{"compound": "Mg7Zn", "space_group": "P-6m2", "system": "neutral Zn vacancy, 48-atom cell", "method": "SCAN+rVV10", "remark": "doubtful", "DOS within ~0.4 eV of E_F [states/eV per atom]": 0.318}